Calculated properties

compound & symmetry & functional & remark & hole effective mass (harmonic mean over directions) [m_0] \\
\hline
YClIBr & C2 & mBEEF & doubtful & 1.710 \\
K2TeI6 & Fm-3m & DFT (r2SCAN) & doubtful & 0.856 \\